DFT results

Within r²SCAN, BiAlCrO6 (space group P42nm) is found to have an electron density-of-states effective mass of 9.0 m_0, a 300 K effective density of conduction-band states N_C of 6.8e+20 cm^-3, an energy of the next same-spin conduction band above the lowest conduction band of 0.00 eV, a m_h of 9.5 m_0, a density of states effective mass of holes of 15 m_0 and a valence-band effective DOS at room temperature of 1.4e+21 cm^-3.
Within r2SCAN shifted to the HSE06 gap, Ba2GaHP4O14 (space group P-1) is found to have a direct optical absorption onset E_onset at 1 μm⁻¹ of 7.98 eV, a calculated absorption threshold measured from the band-gap energy of 0.68 eV, a direct optical absorption onset E_onset at 10 μm⁻¹ of 8.47 eV, an absorption coefficient at 589 nm from direct transitions of 0.00 per μm and an ideal PCE at 0.5 μm absorber thickness (direct transitions only) of 0.0 %.
Within r2SCAN+U shifted to the HSE06 gap, GdMnTeO6 (space group C2/c) is found to have a long-wavelength limit of the optical refractive index n_∞ of 1.96, an ε_inf of 3.83, a refractive index at 589 nm of 2.00, an optical birefringence (λ → ∞) of 0.154, a birefringence value (Δn) at λ = 589 nm of 0.177 and an Abbe value of 25.
Within r²SCAN, RbLaGe(CN2)4 (space group No. 82) is found to have an electric field gradient (EFG) V_zz at rubidium nuclei of 1.69 ×10²¹ V/m², an EFG asymmetry (Rb) of 0.00, a magnitude of the Rb quadrupole coupling constant of 5.47 MHz, a highest zero-field quadrupole resonance frequency of the Rb nuclei of 2.74 MHz, an electric field gradient (EFG) V_zz at lanthanum nuclei of 5.31 ×10²¹ V/m² and an EFG asymmetry (La) of 0.00.
BaBiF7 (space group No. 205) was studied in r²SCAN, where its hull distance equals 0.0 meV per atom, its cohesive energy per atom equals 3.99 eV per atom, its theoretical density equals 6.27 g cm⁻³ and its formation enthalpy with spin-orbit coupling equals -2.766 eV per atom.
Within r2SCAN+rVV10, Ag2GeSbTe4 (space group P2/m) is found to have a band center ε_5s − E_F of occupied Sb states of -9.17 eV, a 5p-projected electron count per Sb site in the occupied bands of 2.8, a 5s-projected electron count per Te site in the occupied bands of 1.8, a band center ε_5s − E_F of occupied Te states of -11.38 eV, a 5p-projected electron count per Te site in the occupied bands of 4.4 and a band center ε_5p − E_F of occupied Te states of -2.98 eV.
Within r²SCAN, Sr3BiRhO6 (space group No. 167) is found to have a B/G of 2.00, a speed of longitudinal sound waves of 5.23 km/s, a shear wave velocity of 2.87 km/s, an average acoustic velocity of 3.19 km/s, a Debye characteristic temperature of 389 K and a κ_L,min of 1.0 W/(m·K).
Within r2SCAN+rVV10, C10H8CoN14 (space group C2/c) is found to have a calculated minimum vertical gap between the valence and conduction bands of 1.53 eV.
Within r²SCAN, MoRu5 (space group No. 8) is found to have a lightness (L*) of 86, a redness (a*) of 0.00, a b* (CIELAB color) of 0.00 and a CIELAB chroma C* of 1.
Cs3UF8 (space group No. 186) was studied in r2SCAN+U, where its avg. Bader vol. (Cs) equals 35.3 Å³, its avg. Bader vol. (U) equals 15.1 Å³ and its avg. Bader vol. (F) equals 16.8 Å³.
Within r2SCAN+U, Rb2KV2F7 (space group No. 139) is found to have an atomic volume of 15.9 A^3/atom.
Ti5NbIn4 (space group No. 123) was studied in r²SCAN, where its shortest Ti–Nb bond length equals 2.85 Å and its shortest Ti–In bond length equals 2.90 Å.